HSE06+D3 gives a 2D slab of AsSeCl (space group P2₁/m) (2-layer) an ionization potential (IP) of 6.44 eV.